First-principles data

hydroxylated m-HfO2(-111) with 2.3 terminal and 2.3 bridging OH groups per nm², band of the Hf-O stretch of OH bonded to Hf (mixed with the torsion of OH bonded to Hf; 3 modes per cell) at the reacting site before the step O-H* + HfI4 → O-HfI3* + HI, 1.3 nm² cell / r²SCAN+rVV10 (remark: not checked against measurements; less sure, as it couples to atoms that were held) / infrared intensity (per cell, field normal to the surface) 110 km/mol
β-Si3N4(0001) with 6.0 NH2/nm² and 6.0 NH/nm², band of the free N-H stretch of hydrogen-bonded NH2 bonded to Hf and Si (the higher in wavenumber of 2 such; one mode per cell) at the reacting site before the step N-H* + N-Hf(NH2)3* → (N)2Hf(NH2)2* + NH3 (earlier: HfCl4 binds at N-H and loses Cl as HCl, then NH3 replaces the grafted group's Cl with NH2, releasing HCl (three times)), 1.5 nm² cell / r²SCAN+rVV10 (remark: not checked against measurements) / infrared intensity (per cell, field normal to the surface) 4.2 km/mol
OH-terminated α-cristobalite SiO2(101) with 4.9 single Si-OH groups per nm², band of the torsion of OH bonded to Si (one mode per cell) at the reacting site before the step O-HfCl3* + tBuOH → O-HfCl2(OtBu)* + HCl (earlier: HfCl4 binds at O-H and loses Cl as HCl), 1.6 nm² cell / r²SCAN+rVV10 (remark: not checked against measurements) / infrared intensity (per cell, field normal to the surface) 3.4 km/mol
otherwise H-saturated Si(110) surface, band of the Si-H stretch of SiH bonded to three Si (4 modes per cell) beside the reacting site before the step SnCl4(g) → SnCl3* + Cl* (at two bonded surface atoms (bare Si and bare Si)), 1.3 nm² cell / rev-vdW-DF2 (remark: not checked against measurements) / infrared intensity (per cell, field normal to the surface) 38 km/mol
uncovered (0001) face of ruthenium, band of the rock of CH3 bonded to Ru and Si (mixed with the rock of CH3 bonded to Si; the 3rd highest in wavenumber of 3 such; 3 modes per cell) at the reacting site before the step Cl* + SiMe3* → SiMe3Cl (earlier: SiMe3Cl dissociates at its bond to Cl), 1.0 nm² cell / PBEsol (remark: not checked against measurements) / infrared intensity (per cell, field normal to the surface) 1.4 km/mol
amorphous InGaZnO4 with 6.9 OH/nm², band of the bend of OH bonded to Ga and In (mixed with the bend of NH bonded to C and Si; the lower in wavenumber of 2 such; one mode per cell) at the reacting site before the step O-SiH2(NHtBu)* + H2O → O-SiH2(OH)* + tBuNH2 (earlier: SiH2(NHtBu)2 binds at O-H and loses NHtBu as tBuNH2), 1.2 nm² cell / PBEsol (remark: not checked against measurements; one small patch, and a learned potential made the glass; rough, from few k-points) / infrared intensity (per cell, summed over both in-plane directions) 100 km/mol
bare Al(111), band of the skeletal bend at C bonded to Al and O (mixed with the skeletal bend at Al bonded to 9 Al and C; motion of the slab's own bonds; one mode per cell) at the reacting site after the step Mo(CO)6 → Mo(CO)5* + CO*, 1.1 nm² cell / r²SCAN+rVV10 (remark: not checked against measurements; the product may have lower forms) / infrared intensity (per cell, field normal to the surface) 0.0 km/mol
hydroxylated (0001) surface of α-Al2O3 at a bridging OH coverage of 15.3 nm⁻², band of the rock of CH2 bonded to C and Si (mixed with the rock of CH3 bonded to C; rock of CH2 bonded to two C; the higher in wavenumber of 2 such; one mode per cell) at the reacting site after the step O-H* + Si(nPr)Cl3 → O-Si(nPr)Cl2* + HCl, 1.4 nm² cell / PBEsol (remark: not checked against measurements; the product may have lower forms) / infrared intensity (per cell, field normal to the surface) 0.1 km/mol